First-principles data

compound; space group; system; theory; remark; result
CH2OH* dissociation to HCHO* + H* over the hexagonal MoSi2(10-11) surface with Si termination; -; -; harmonic transition-state theory on rev-vdW-DF2; this method missed its lab check on barriers; log10 of the backward rate constant in s⁻¹ (300 °C, per site at unit coverages) 0.3
gas-phase reaction Hf(NMe2)3(OtBu) → Hf(NMe2)3 + OtBu; -; -; a collision-limit estimate on r²SCAN-D4//PBE0-D3(BJ); not checked against measurements; "log10 of an upper bound on the high-pressure rate constant in s⁻¹ (200 °C) -35.1; log10 of an upper bound on the high-pressure rate constant in s⁻¹ (300 °C) -25.6; log10 of an upper bound on the high-pressure rate constant in s⁻¹ (400 °C) -18.9"
gas-phase reaction SiCl3(CH2CH2CH3) + cyclo[CH2SiH2CH2SiH2] → SiCl2(CH2CH2CH3)(CH2SiH2CH2SiH2Cl); -; "second reactant: a molecular model of a carbosilane ring of two Si; surface modeled: a low-k organosilicate"; PBE0-D3(BJ)//ωB97X-D3(BJ); not checked against measurements; activation enthalpy at 298 K (from separated reactants, singlet path) 164.7 kJ/mol
electron-impact production of H⁺ from gaseous NbH with neutral Nb and 2 free electrons in the final state; -; -; CCSD(T)//ωB97X-D3(BJ); not checked against measurements; thermochemical threshold energy at 0 K 16.29 eV
monoclinic zirconia; P21/c; antimony-on-zirconium substitution (Sb_{Zr}), ground-state structure at each charge state q; DD-r²SCAN; not checked against measurements; "lowest principal value of the elastic dipole (positive if it expands the crystal) (charge -1, Fermi level at the valence band top) 10.8 eV; middle principal value of the elastic dipole (positive if it expands the crystal) (charge -1, Fermi level at the valence band top) 11.8 eV; highest principal value of the elastic dipole (positive if it expands the crystal) (charge -1, Fermi level at the valence band top) 16.7 eV"
Ti2AlC; P63/mmc; shear displacement of 1/3[2-1-10] across the (01-10) slip plane, interplanar spacing 0.88 Å at the slip plane; r2SCAN meta-GGA; "not checked against measurements; this method probably overstates the magnetism"; "unstable stacking fault energy (relaxed only along the normal) 2823 mJ/m²; fraction of the slip at the energy's maximum (relaxed only along the normal) 0.5; greatest restoring stress (relaxed only along the normal) 28.97 GPa"
gaseous N,N-dimethylpropylamine (NMe2Pr); -; N atom (bonded to 3 C), isolated molecule; r²SCAN+rVV10; -; "shortest bond length N-C 1.45 Å; longest bond length N-C 1.46 Å"
reaction SiH2(OH)-SiH2OH + F⁻ (Si-Si cleavage, aqueous, Si cluster model); -; 3 additional explicit water molecules, 1 M etchant, associative mechanism; LC-ωPBE-D3(BJ)/SMD//B3LYP-D4; this method missed its lab check; "Gibbs energy barrier at 25 °C (largest rise from the reactants or any minimum reached first) 85.5 kJ/mol; log10 of the Eyring rate per bond in s⁻¹ (25 °C, 1 mol/L of etchant) -2.2"
Cu2O(100) with a bridging OH density of 5.6 nm⁻², as a model of the native oxide on Cu; -; reaction AlMe2(OiPr) → AlMe(OiPr)* + Me* (AlMe2(OiPr) = isopropoxodimethylaluminium), surface cell area 1.43 nm²; r²SCAN+rVV10; this method missed its lab check on barriers; transition-state energy (relative to the separated reactants) -0.82 eV
amorphous HfO2 with 6.7×10¹⁴ OH/cm²; -; reaction O-H* + MoCl5 → O-MoCl4* + HCl, surface cell area 1.19 nm²; HSE06-D3(BJ)//r²SCAN+rVV10; "r2SCAN+rVV10 missed its lab check on barriers; includes a rearrangement of the surface; one patch of a glass that a learned potential made; the saddle may be that of another motion"; activation barrier (from the adsorbed state) 0.74 eV
amorphous oxide of In and Ga in the atomic ratio 2:1; -; O atom (bonded to 2 In and 1 Ga at 2.04 to 2.16 Å), defect-free quenched configuration #1; r²SCAN with semicore states; "such values missed their lab check; a learned potential made the glass"; quadrupole coupling C_Q of ¹⁷O 3.87 MHz
CH3OH on Si-terminated NbSi2(10-12); -; -; r²SCAN+rVV10//rev-vdW-DF2; the same calculation in rev-vdW-DF2 missed its lab check on binding energies; "harmonic free energy of adsorption at 10 Pa (200 °C) 0.51 eV; harmonic free energy of adsorption at 10 Pa (300 °C) 0.74 eV; harmonic free energy of adsorption at 10 Pa (400 °C) 0.97 eV"
Si(100)-(2×1), with one H on each dimer atom; -; reaction MoCl5 → MoCl4* + Cl* (opening one of the surface's Si-Si bonds), 1.18 nm² cell, gas at 10 Pa; transition-state theory on rev-vdW-DF2//r²SCAN+rVV10; "this method missed its lab check on sticking probabilities; a lower path may exist; the product can fall back, so it assumes a further step that takes 1 s; with estimated vibrations"; "log10 of the net rate per site in s⁻¹, ignoring competing reactions (150 °C) -7.6; log10 of the net rate per site in s⁻¹, ignoring competing reactions (250 °C) -8.2; log10 of the net rate per site in s⁻¹, ignoring competing reactions (350 °C) -9.1; log10 of the net rate per site in s⁻¹, ignoring competing reactions (450 °C) -9.7"
Sb_Rh substitutional defect in the outermost plane of the stepped Rh(211) facet; -; -; rev-vdW-DF2; -; "height of Sb above the clean surface's top atoms 0.23 Å; displacement of Sb from the lattice site 0.25 Å; distance from Sb to the nearest Rh 2.73 Å; Bader charge of Sb 0.41 e; largest displacement of a host atom 0.07 Å"
clean cobalt (0001) surface; -; "reaction HfCl4 → HfCl3* + Cl* at a full inhibitor layer of acetylacetone (enol) (bound by Hacac → C5H7O2* + ½ H2; 2.7 per nm²), surface cell area 1.47 nm²"; rev-vdW-DF2//r²SCAN+rVV10; "not checked against measurements; from a constrained structure, not a true saddle; the inhibitors move aside, over an unknown barrier; the top may be a constrained point on the way into the layer"; "transition-state energy (relative to the separated reactants) -0.30 eV; activation barrier (from the adsorbed state) 0.03 eV; shift of the transition-state energy by the inhibitor (inhibited less uninhibited surface, each at its best site) 1.44 eV"
Os (hcp) bicrystal with a (10-16) symmetric tilt boundary, rotation axis [1-210]; -; -; GGA-PBEsol; not checked against measurements; work of separation 5.56 J/m²